## RhPd5 in P4/mmm, -3% biaxial strain in the (100) plane
DFT-r2SCAN results
mean density of states in a window of roughly ±0.2 eV centred on E_F: 1.744 states/eV per atom
strain energy per atom: 21.58 meV atom⁻¹
mean in-plane stress σ_∥ (positive = tensile): -7.569 GPa

## tetragonal TiCu₃ in P4/mmm
DFT (LDA) results
remark: doubtful
E_f: 0.14 eV atom⁻¹

## triclinic CaTlSbBr₃Cl₃ in P1
MVS results
orientationally averaged effective hole mass (harmonic average): 1.334 m_0

## triclinic Ti₄Ta₄CrMo in P1̄
PET-MAD-S 1.6 (machine-learned potential) results
mean atomic volume: 16.8 A^3/atom

## Rb2CaCl2I2 in I4/mmm, +2% biaxial strain in the (001) plane
DFT-r2SCAN results
computed minimum vertical band gap: 4.735 eV

## double perovskite Ba₂MgMoO₆
DFT-HSE06 results
mean atomic volume: 13.2 A^3/atom

## cubic Tl₂KGaF₆ in Fm3̄m
DFT-r2SCAN results
E_f: -2.61 eV atom⁻¹

## Ti2CSb in P63/mmc
rev-vdW-DF2 results
mean density of states in a window of roughly ±0.2 eV centred on E_F: 0.719 states/eV per atom